Computed values

Within a collision-limit estimate on PBE0-D3(BJ), the gas-phase reaction SnMe3(NC4H8) → SnMe3 + NC4H8 (NC4H8: pyrrolidino) (remark: not checked against measurements) is found to have a log10 of an upper bound on the high-pressure rate constant in s⁻¹ (200 °C) of -7.8, a log10 of an upper bound on the high-pressure rate constant in s⁻¹ (300 °C) of -3.0 and a log10 of an upper bound on the high-pressure rate constant in s⁻¹ (400 °C) of 0.3.
An O atom (bonded to 2 In and 2 Zn; 3.01 Å from the defect) at interstitial H (charge -1; as H on metal; nearest metals Zn at 1.7 Å, In at 2.0 Å, Zn at 2.4 Å, Ga at 3.2 Å and In at 3.2 Å) in amorphous In-Ga-Zn oxide (In:Ga:Zn = 4:2:3) was studied in DFT (r2SCAN) (remark: such values missed their lab check; a learned potential made the glass; usually not the lowest form at this charge), where its quadrupole coupling C_Q of ¹⁷O equals -0.63 MHz and its field-gradient asymmetry η equals 0.52.
Within HSE06 on r2SCAN geometries, β-Ga2O3 (C2/m) with substitutional W_Ga at a concentration of 1.6×10²¹ cm⁻³ (4.17% of Ga sites) (dopants: neutral and periodic, site neighbors: 6 O, lattice: undoped r2SCAN, site symmetry: m, SOC: off) (remark: not checked against measurements) is found to have a magnetic moment per dopant of 3 μB, a magnetic moment on W of 2.33 μB and a magnetic moment on W's neighbors of 0.09 μB.
The reaction Hf-O + H2O → Hf-OH + H-O of one molecule with one Hf-O bond in amorphous-phase HfO2 (for cleavage of one 2.08 Å bond selected for a low transition-state energy, where the attacked Hf has 6 O neighbors and the departing O has 3 Hf neighbors, with angles of 106° and 147° to the bond at that O) was studied in r2SCAN on r2SCAN+rVV10 geometries (remark: the same calculation in r2SCAN+rVV10 missed its lab check on reaction energies; a learned potential made the glass; other bonds change too; the search is unsure in glasses with a metal; the attacked bond doesn't fully break), where its reaction energy (from the free gas and the empty glass, negative if favourable) equals -0.57 eV.
Within r2SCAN-D4//ωB97X-D3(BJ), the dissociation of an isolated RhBr(CO)3 molecule into Rh(CO)3 and Br⁻ upon capture of a free electron (remark: not checked against measurements) is found to have a thermochemical threshold energy at 0 K of -0.11 eV.
Within B2GP-PLYP-D3(BJ)//ωB97X-D3(BJ), the dissociation of an isolated SnH3 molecule into SnH2 and H⁻ upon capture of a free electron (remark: not checked against measurements) is found to have a thermochemical threshold energy at 0 K of 1.43 eV.
The reaction HfCp(NMe2)3 → C11H22HfN3* + H* (by C-H scission; HfCp(NMe2)3 = (cyclopentadienyl)tris(dimethylamido)hafnium) at a full inhibitor layer of C6H6 (bound by C6H6 → C6H6*; 2.5 per nm²), less one molecule per cell, on bare (0001) face of ruthenium (1.57 nm² supercell, gas pressure 10 Pa) was studied in transition-state theory on optB88-vdW//r2SCAN+rVV10 (remark: not checked against measurements; an unconfirmed saddle; the inhibitors move aside, over an unknown barrier; with estimated vibrations), where its Arrhenius activation energy of the reaction from the adsorbed state (250 °C) equals 0.75 eV, its log10 of the rate constant of the reaction from the adsorbed state in s⁻¹ (250 °C) equals 5.8, its log10 of the reverse rate constant in s⁻¹ (250 °C) equals 5.6 and its log10 of the reaction probability per collision (250 °C) equals -3.3.
The reaction O-H* + AlMe3 → O-AlMe2* + CH4 (AlMe3 = trimethylaluminium) at a full inhibitor layer of acetic acid (bound by AcOH + OH* → C2H3O2* + H2O; 5.4 per nm²), less one molecule per cell, on amorphous Al2O3 surface with an OH density of 7.2 nm⁻² (1.11 nm² supercell, gas pressure 10 Pa) was studied in transition-state theory on ωB97M-V//r2SCAN+rVV10 (remark: not checked against measurements; an unconfirmed saddle; one patch of a glass that a learned potential made; the reference layer relaxed to a lower form; the slab has a lower form; with estimated vibrations), where its log10 of the net rate per site in s⁻¹, ignoring competing reactions (150 °C) equals -2.2, its log10 of the net rate per site in s⁻¹, ignoring competing reactions (250 °C) equals 0.2 and its log10 of the net rate per site in s⁻¹, ignoring competing reactions (350 °C) equals -0.1.
hexagonal LuRh3B2 in P6/mmm, #191 (single-crystalline, (10-10) top surface, I ∥ [0001], specularity parameter p = 0 at all surfaces) was studied in r2SCAN + a Boltzmann size-effect model (remark: not checked against measurements; its bulk resistivity comes from a calculation that missed its lab check), where its thin-film resistivity at 295 K (5 nm thick) equals 18.9 μΩ cm, its thin-film resistivity at 295 K (10 nm thick) equals 17.4 μΩ cm and its thin-film resistivity at 295 K (20 nm thick) equals 16.6 μΩ cm.
a pair of neutral Hf and Bi atoms in vacuum (collision: head-on, energy: CM frame, electronic state: lowest found) was studied in scalar-relativistic Hartree-Fock (remark: not checked against measurements; lacks spin-orbit coupling, which matters here), where its distance of closest approach (at 3 eV) equals 2.179 Å, its distance of closest approach (at 10 eV) equals 1.916 Å, its distance of closest approach (at 30 eV) equals 1.631 Å and its distance of closest approach (at 100 eV) equals 1.308 Å.
A Zn interstitial in magnesium oxide (+2 charge state, excluding phonon scattering by free carriers) was studied in HSE06 (partly with r2SCAN force constants) + T-matrix and Boltzmann transport (remark: the same calculation in r2SCAN missed its lab check on dopants that give free carriers; the defect's scattering is probably a little low), where its lattice thermal conductivity at 300 K (1e17 defects/cm³) equals 54.8 W/(m K), its lattice thermal conductivity at 300 K (1e18 defects/cm³) equals 54.1 W/(m K), its lattice thermal conductivity at 300 K (1e19 defects/cm³) equals 49.2 W/(m K), its lattice thermal conductivity at 300 K (1e20 defects/cm³) equals 31.4 W/(m K) and its lattice thermal conductivity at 300 K (1e21 defects/cm³) equals 11.9 W/(m K).
Within HSE06 on r2SCAN geometries, a Zn atom (bonded to 4 O; 3.80 Å from the defect) at an O vacancy holding one H (charge -1; as H on metal; the missing O was bonded to 2 In and 1 Ga; nearest metals Zn at 1.7 Å, In at 2.0 Å, In at 2.5 Å, Zn at 3.0 Å and Ga at 3.5 Å) in a-InGaZnO4 (cooling rate 270 K/ps) (remark: such values missed their lab check; a learned potential made the glass; it may ionize in a larger cell; metals trap two of the electrons, and in HSE06 such forms are almost never as stable as charge +1) is found to have a quadrupole coupling C_Q of ⁶⁷Zn of -13.5 MHz.
gaseous AlH2(tBu) (name: (tert-butyl)dihydridoaluminium) was studied in binary-encounter-Bethe (BEB) theory on Hartree-Fock orbitals with an ωB97M-V threshold (remark: not checked against measurements), where its total electron-impact ionization cross section at 10 eV equals 0.185 Å², its total electron-impact ionization cross section at 12 eV equals 0.633 Å², its total electron-impact ionization cross section at 15 eV equals 2.06 Å², its total electron-impact ionization cross section at 20 eV equals 5.57 Å², its total electron-impact ionization cross section at 30 eV equals 10.5 Å² and its total electron-impact ionization cross section at 50 eV equals 14.2 Å².
Substitutional B on the Ga site in gallium nitride (defect charge +1, electron spin 1/2, point symmetry close to C_3v) was studied in DD-PBE0 on HSE06 geometries, where its net spin on all the B atoms equals 0.00 electrons, its net spin on all the Ga atoms equals -0.01 electrons and its net spin on all the N atoms equals 1.01 electrons.
Within rev-vdW-DF2, O atom transfer from adsorbed MoO2Cl to the Si-terminated Mo3Si(110) surface, leaving MoOCl* (remark: the barrier may be far too high, as the path may not begin at the reactant's lowest pose) is found to have a Mo-O distance in the transition state (breaking bond) of 2.42 Å, a magnitude of the transition state's imaginary frequency (rigid slab) of 157 cm-1, a net Bader charge on the adsorbate in the transition state of -2.31 e and a zero-point correction to the forward barrier of -0.03 eV.
the gas-phase dissociative ionization e⁻ + GaEtCl2 → GaCl2 + C2H5⁺ + 2 e⁻ was studied in CCSD(T)//ωB97X-D3(BJ) (remark: not checked against measurements), where its thermochemical threshold energy at 0 K equals 11.20 eV.
The reaction Mo(NtBu)2(NMe2)2 → Mo(NtBu)(NMe2)2* + NtBu* (Mo(NtBu)2(NMe2)2 = bis(tert-butylimido)bis(dimethylamido)molybdenum) at a full inhibitor layer of aniline (bound by aniline → C6H6N* + ½ H2; 2.6 per nm²), less one molecule per cell, on bare (110) face of molybdenum (A = 1.54 nm² per cell) was studied in rev-vdW-DF2//r2SCAN+rVV10 (remark: not checked against measurements), where its transition-state energy (relative to the separated reactants) equals 0.87 eV, its activation barrier (from the adsorbed state) equals 1.78 eV, its shift of the transition-state energy by the inhibitor (inhibited less uninhibited surface, each at its best site) equals 5.08 eV and its reaction energy (from the separated reactants to the adsorbed products) equals 0.76 eV.
Within HSE06 ΔSCF on r2SCAN+rVV10 geometries, a C atom (in C12H34N4Zr; bonded to 2 H, N and C; one of 4 alike) of reacted Zr(NEtMe)4 (turned into C12H34N4Zr (with H2 from the slab, on O)) on OH-terminated amorphous SiO2 (4.1 OH nm⁻²) (adsorption density 0.69 nm⁻²) (remark: its lab check passed, but had no case like this; one small patch, and a learned potential made the glass; the surface is metastable, as it has a lower form; other products may be lower) is found to have a core-level C 1s binding energy (from the vacuum level of the adsorbate-free surface, calibrated to one measured line) of 291.52 eV.
a single Mo adatom on the W(110) surface whose outermost layer is one-quarter Pd was studied in RPBE (remark: the same calculation in r2SCAN+rVV10 missed its lab check on metal adatoms; the added element's arrangement is assumed), where its adsorption energy from the free atom (negative if bound) equals -4.926 eV.
Within rev-vdW-DF2, bond cleavage in adsorbed MoOCl3 yielding MoCl3* + O* on the Mo/Si termination of tetragonal MoSi2(110) (remark: this method missed its lab check; no saddle, as the path falls straight to the products) is found to have an energy of the proposed path's top above the adsorbed reactant of 0.73 eV and an energy of the proposed path's top relative to the gas-phase reactant of -3.90 eV.
the aqueous equilibrium [PtCl2(H2O)2] + Cl⁻ ⇌ [PtCl3(H2O)]⁻ + H2O was studied in ωB97M-V/SMD//B3LYP-D4 with 12 explicit outer waters plus a DLPNO-CCSD(T) correction found without them (remark: the same calculation in ωB97M-V/SMD missed its lab check; the method's mean absolute error on like measurements is 2.3 log units), where its log10 of the binding constant at 25 °C equals 4.9.
thermal atomic layer deposition of Rh on Rh(111) from Rh(CH2CHCH2)3 and NH3, with Rh(CH2CHCH2)3 dosed first (doses: 10 Pa for 2 s then 100 Pa for 10 s, with 5 s purges) was studied in a mean-field microkinetic model on rev-vdW-DF2 (worse than guessing on published processes) (remark: this model missed its lab check; the model has no sink for the precursor's carbon, so any that stays limits growth; rests on which adsorbates are assumed to crowd each other; the precursor may go on decomposing, so the real window may end far lower; the film may be impure), where its lowest temperature of the ALD window (scanned from 50 to 400 °C) equals 375 °C.
Within DFT (r2SCAN), interstitial H in amorphous In-Ga-Zn oxide (In:Ga:Zn = 5:1:3) (charge -1, as a hydroxyl whose O is bonded to Zn at 2.05 Å, In at 2.15 Å, In at 2.21 Å, with the next O 1.73 Å from H) (remark: a learned potential made the glass; this method's wavenumbers just missed their lab check) is found to have a harmonic O-H stretch wavenumber of 3079 cm-1, a O-H bond length of 0.995 Å and a Bader charge of H of 0.59 e.
Within PBEsol ΔSCF on r2SCAN+rVV10 geometries, a Cl atom (bonded to 3 Cu of the surface) of reacted SiMeCl3 (split into CH3Cl2Si (on Cu) and Cl (on Cu)) on adsorbate-free Cu (111) facet (adsorption density 1.14 nm⁻²) (remark: its lab check passed, but had no case like this; other products may be lower) is found to have a core-level Cl 2p3/2 binding energy (from the Fermi level, calibrated to one measured line) of 198.36 eV.